Computed values

We ran r2SCAN+rVV10 on the band of the rock of CH2 bonded to C and N (mixed with the rock of CH3 bonded to C; 2 modes per cell) at the reacting site after the step O-H* + SiMe3(NEt2) → O-SiMe2(NEt2)* + CH4 on SiO2 (amorphous, surface OH: 4.1 nm⁻²) (1.5 nm² surface cell) (remark: such values missed their lab check in r2SCAN+rVV10; one small patch, and a learned potential made the glass; the product may have lower forms) and found that its intensity-weighted ⟨ν̃_harm⟩ is 787 cm-1 and its harmonic frequency with H replaced by D is 587 cm-1.